Crystal  Space group  Method  Enthalpy of formation [eV per atom]
C$_{30}$H$_{18}$F$_{12}$N$_{6}$P$_{2}$RhS$_{6}$  C2/m  r2SCAN+rVV10  -0.49
Cu1 Ge1 La2 N1  P2$_{1}$/m  r²SCAN  -0.98